DFT results

BOC(CH3)(CHC(CH3)(O))* → acac* + B* on the Mo(321) surface, acac: acetylacetonate | optB88-vdW//rev-vdW-DF2 (remark: not checked against measurements) | surface reaction energy ΔE, each adsorbate in its own cell: -0.13 eV
RuAl(110) with 1.0 Cl per nm² on its terrace, etch step *AlCl + *Cl → AlCl2(g) (the Al is an adatom, and takes Cl from the terrace), in-plane supercell area: 1.00 nm2 | r2SCAN+rVV10 (remark: not checked against measurements; r2SCAN+rVV10's magnetism here may be an artefact; the open-shell product is less sure) | reaction energy with the separated products as the final state: 3.95 eV | product desorption energy: 3.68 eV
α-cristobalite SiO2(101) with 4.9 single silanols per nm², reaction O-InMe2* + O → O-InMe(CH2)* + OH (hydrogen abstraction by a radical; following O-H* + InMe3 → O-InMe2* + CH4; the grafted In is bonded to one O and one OH of the surface), 1.63 nm² cell | RPBE//r2SCAN+rVV10 (remark: not checked against measurements) | energy of reaction ΔE_r (reactants and products both separated): -0.15 eV | pre-desorption reaction energy E_rxn (vs. separated reactants): -0.31 eV | desorption energy of the gas-phase product: 0.17 eV
reaction SiF* + H* → HF* + Si* on Mo/Si-terminated tetragonal MoSi2(110) | rev-vdW-DF2 (remark: not checked against measurements) | surface reaction energy ΔE, each adsorbate in its own cell: 1.06 eV
OH/NH-covered β-Si3N4(0001), with 6.0 OH nm⁻² and 6.0 NH nm⁻², reaction O-H* + Ru(cymene)(chd) → O-Ru(chd)(cymene·H)* (Ru(cymene)(chd) = (1,3-cyclohexadiene)(p-cymene)ruthenium), 1.50 nm² periodic slab model | ωB97M-V//r2SCAN+rVV10 (remark: not checked against measurements; the slab has a lower form) | reaction energy before product desorption, relative to the separated reactants, with the surface annealed: -0.10 eV
the reaction Cu(CF3C(O)CC(CF3)O)* → Cu* + CF3C(O)CC(CF3)O* on Cu(111) | r2SCAN+rVV10//rev-vdW-DF2 (remark: this method puts whole depositions too far uphill) | surface reaction energy ΔE, each adsorbate in its own cell: 0.25 eV
MeC(NMe)2* + N$_{2}$H$_{4}$* → MeC(NMe)(NHMe)* + NH$_{2}$NH* on Ru(0001), HMe-amd: N,N'-dimethylacetamidine, Me-amd: N,N'-dimethylacetamidinate | RPBE//rev-vdW-DF2 (remark: not checked against measurements) | surface reaction energy ΔE, each adsorbate in its own cell: -0.19 eV
reaction Co(Me-amd)* + H* → Co* + HMe-amd* on Al/Co-terminated CoAl(110), HMe-amd: N,N'-dimethylacetamidine, Me-amd: N,N'-dimethylacetamidinate | rev-vdW-DF2 (remark: this method puts whole depositions too far uphill; the program warned about an electronic state) | surface reaction energy ΔE, each adsorbate in its own cell: 0.34 eV
clean W(110), reaction HfCp2Cl2 → Hf(C5H5)2Cl* + Cl* (HfCp2Cl2 = dichlorobis(cyclopentadienyl)hafnium) at a full inhibitor layer of (dimethylamino)trimethylsilane (bound by SiMe3(NMe2) → SiC5H14N* + ½ H2; 2.0 per nm²), 1.48 nm² periodic slab model | r2SCAN+rVV10 (remark: not checked against measurements; a product has no bond to the surface, and might desorb; the inhibitors move aside, over an unknown barrier) | reaction energy to the adsorbed products, relative to the separated reactants: -0.13 eV
CH2C(O)CHCCHC* → CCHCCHCO* + CH2* on Ir(111) | optB88-vdW//rev-vdW-DF2 (remark: not checked against measurements) | surface reaction energy ΔE, each adsorbate in its own cell: 0.20 eV
BBB(a) → B2(a) + B(a) on the Al-terminated (110) face of Al3Ti | rev-vdW-DF2 (remark: not checked against measurements; the surface itself rearranges) | surface reaction energy ΔE, each adsorbate in its own cell: 0.72 eV
bare C54-TiSi2(001), reaction Mo(C6H6)2 → C12H11Mo* + H* (by C-H scission), 1.57 nm² cell | RPBE//r2SCAN+rVV10 (remark: not checked against measurements; a structure isn't fully relaxed; the slab has a lower form) | reaction energy to the adsorbed products, relative to the separated reactants: -0.82 eV